First-principles data

When a free-standing 1.29 nm thick (100) film of NiAl (Pm-3m) (9 atomic layers, both faces Al-terminated, with 6.1 H atoms/nm² adsorbed in an ordered layer on the top face, 300 K, current along [011]) is calculated with RPBE on rescaled r²SCAN geometries (remark: not checked against measurements), the ballistic conductance per width G/W at -0.2 eV relative to the Fermi level is 15.1 G₀/nm, the ballistic conductance per width G/W at -0.1 eV relative to the Fermi level is 15.2 G₀/nm, the ballistic conductance per width G/W at +0.1 eV relative to the Fermi level is 14.6 G₀/nm and the ballistic conductance per width G/W at +0.2 eV relative to the Fermi level is 14.2 G₀/nm.
We ran DFT (r2SCAN) on a free-standing 2.31 nm thick (100) film of Ir (Fm-3m) (12 atomic layers, 300 K, current along [011]) (remark: not checked against measurements) and found that its width-normalized ballistic conductance is 48.2 G₀/nm, its Sharvin conductance per unit area is 1.62 ×10¹⁵ S/m², its bulk-normalized ballistic conductance per area is 0.805 and its relative conductivity σ/σ$_{bulk}$ (constant-τ approximation, same τ for both) is 0.661.
When a freestanding 1.8-nm-thick (111)-oriented thin film of Co (cobalt metal) (Fm$\bar{3}$m, #225) ([1$\bar{2}$1] transport, 9 ML slab, 300 K) is calculated with r²SCAN on rescaled PBEsol geometries (remark: not checked against measurements; a lower magnetic state may have been missed), the ballistic conductance per width G/W at -0.2 eV relative to the Fermi level is 25.6 G₀/nm, the ballistic conductance per width G/W at -0.1 eV relative to the Fermi level is 25.5 G₀/nm, the ballistic conductance per width G/W at +0.1 eV relative to the Fermi level is 25.5 G₀/nm and the ballistic conductance per width G/W at +0.2 eV relative to the Fermi level is 26.4 G₀/nm.
We ran PBEsol + non-self-consistent spin-orbit coupling on rescaled r²SCAN geometries on a freestanding 0.39-nm-thick (001)-oriented thin film of WSi$_2$ (tungsten silicide) (I4/mmm, #139) (atomic layers: 3, termination: Si on W (both faces), unrelaxed first interlayer spacing: 1.29 Å, temperature: 300 K, current direction: [010]) (remark: not checked against measurements; a lower magnetic state may have been missed) and found that its width-normalized ballistic conductance is 6.46 G₀/nm, its Sharvin conductance per unit area is 1.28 ×10¹⁵ S/m², its bulk-normalized ballistic conductance per area is 9.79 and its relative conductivity σ/σ$_{bulk}$ (constant-τ approximation, same τ for both) is 6.29.
We ran DFT (r2SCAN) on a freestanding 3.07-nm-thick (111)-oriented thin film of CoSi$_2$ (cobalt disilicide) (Fm$\bar{3}$m, #225) (30-atomic-layer slab, both surfaces Si-terminated, unrelaxed spacing of 0.77 Å to the subsurface Co layer, ordered F adlayer (8.2 atoms/nm²) on the top surface, T = 300 K, transport along [1$\bar{2}$1]) (remark: not checked against measurements) and found that its ballistic conductance per width G/W at -0.2 eV relative to the Fermi level is 30.6 G₀/nm, its ballistic conductance per width G/W at -0.1 eV relative to the Fermi level is 30.0 G₀/nm, its ballistic conductance per width G/W at +0.1 eV relative to the Fermi level is 26.7 G₀/nm and its ballistic conductance per width G/W at +0.2 eV relative to the Fermi level is 24.1 G₀/nm.
We ran DFT (r2SCAN) on a freestanding 1.27-nm-thick (111)-oriented thin film of CoSi (cobalt monosilicide) (P2$_1$3, #198) (20 atomic layers thick, inequivalent surfaces, Co termination on top, cleaved 0.71 Å above the next Si plane, current in the [1$\bar{2}$1] direction at 300 K) (remark: not checked against measurements; magnetic here, unlike the bulk, perhaps spuriously; functionals differ widely on its moments) and found that its width-normalized ballistic conductance is 1.10 G₀/nm, its Sharvin conductance per unit area is 0.0671 ×10¹⁵ S/m², its bulk-normalized ballistic conductance per area is 1.01, its relative conductivity σ/σ$_{bulk}$ (constant-τ approximation, same τ for both) is 0.909 and its ratio of majority-spin to total ballistic conductance is 99 %.
We ran DFT (r2SCAN) on a freestanding 0.56-nm-thick (10$\bar{1}$0)-oriented thin film of MoP (molybdenum monophosphide) (P$\bar{6}$m2, #187) (asymmetric slab of 4 atomic layers, P-terminated top surface, T = 300 K, transport along [0001]) (remark: not checked against measurements) and found that its width-normalized ballistic conductance is 4.03 G₀/nm, its Sharvin conductance per unit area is 0.557 ×10¹⁵ S/m², its bulk-normalized ballistic conductance per area is 0.759 and its relative conductivity σ/σ$_{bulk}$ (constant-τ approximation, same τ for both) is 0.483.
We ran DFT (r2SCAN) on a freestanding 1.16-nm-thick (100)-oriented thin film of Ta (elemental tantalum) (Im$\bar{3}$m, #229) ([011] transport, 7 ML slab, 300 K) (remark: not checked against measurements) and found that its width-normalized ballistic conductance is 14.8 G₀/nm, its Sharvin conductance per unit area is 0.993 ×10¹⁵ S/m², its bulk-normalized ballistic conductance per area is 0.584 and its relative conductivity σ/σ$_{bulk}$ (constant-τ approximation, same τ for both) is 0.467.
When a freestanding 0.47-nm-thick (100)-oriented thin film of Mo (molybdenum) (Im$\bar{3}$m, #229) ([011] transport, 3 ML slab, 300 K) is calculated with RPBE on rescaled r²SCAN geometries (remark: not checked against measurements), the width-normalized ballistic conductance is 8.46 G₀/nm, the Sharvin conductance per unit area is 1.38 ×10¹⁵ S/m², the bulk-normalized ballistic conductance per area is 1.18, the relative conductivity σ/σ$_{bulk}$ (constant-τ approximation, same τ for both) is 0.756 and the ratio of majority-spin to total ballistic conductance is 62 %.
We ran RPBE on rescaled r²SCAN geometries on a freestanding 1.85-nm-thick (010)-oriented thin film of TiSi$_2$ (titanium disilicide) (Fddd, #70) (27-atomic-layer slab, Si termination on both sides, each truncated 0.72 Å above the underlying Ti layer, current in the [10$\bar{1}$] direction at 300 K, axes chosen so that a < b < c) (remark: not checked against measurements) and found that its width-normalized ballistic conductance is 10.4 G₀/nm, its Sharvin conductance per unit area is 0.432 ×10¹⁵ S/m², its bulk-normalized ballistic conductance per area is 0.751 and its relative conductivity σ/σ$_{bulk}$ (constant-τ approximation, same τ for both) is 0.516.
When a free-standing 1.19 nm thick (111) film of Au (Fm-3m) (5 atomic layers, 300 K, current along [1-21]) is calculated with DFT (r2SCAN) (remark: not checked against measurements), the ballistic conductance per width G/W at -0.2 eV relative to the Fermi level is 12.9 G₀/nm, the ballistic conductance per width G/W at -0.1 eV relative to the Fermi level is 13.1 G₀/nm, the ballistic conductance per width G/W at +0.1 eV relative to the Fermi level is 13.2 G₀/nm and the ballistic conductance per width G/W at +0.2 eV relative to the Fermi level is 13.2 G₀/nm.
We ran RPBE on rescaled r²SCAN geometries on a freestanding 4.05-nm-thick (110)-oriented thin film of Cu (copper) (Fm$\bar{3}$m, #225) ([1$\bar{1}$0] transport, 32 ML slab, 300 K) (remark: not checked against measurements) and found that its ballistic conductance per width G/W at -0.2 eV relative to the Fermi level is 58.6 G₀/nm, its ballistic conductance per width G/W at -0.1 eV relative to the Fermi level is 58.7 G₀/nm, its ballistic conductance per width G/W at +0.1 eV relative to the Fermi level is 59.9 G₀/nm and its ballistic conductance per width G/W at +0.2 eV relative to the Fermi level is 60.7 G₀/nm.